DFT results

## HgHfPd (P4/nmm)
r2SCAN+SOC results
electronic DOS in a window of about ±0.2 eV centered on the Fermi energy: 0.494 states/eV per atom

## rhombohedral C1 Ge1 Ti2 (R3m, No. 160)
r2SCAN+SOC results
electronic DOS in a window of about ±0.2 eV centered on the Fermi energy: 0.430 states/eV per atom
mean Fermi speed: 4.733 10⁵ m/s

## β-MoB (Cmcm, No. 63), +0.8% biaxial strain in the (001) plane
HLE17 results
electronic DOS in a window of about ±0.2 eV centered on the Fermi energy: 0.495 states/eV per atom
mean Fermi speed: 5.245 10⁵ m/s

## Nb2TiMo3 (Cmm2)
GGA-PBEsol results
electronic DOS in a window of about ±0.2 eV centered on the Fermi energy: 0.988 states/eV per atom
Hill shear modulus: 73.85 GPa
isotropic Young's modulus in the Voigt–Reuss–Hill (VRH) scheme: 198.0 GPa
polarization-averaged intraband plasma energy: 6.092 eV
directionally averaged resistivity–mean free path product: 7.429 10⁻¹⁶ Ω m²
polycrystalline Poisson's ratio ν (Hill average): 0.341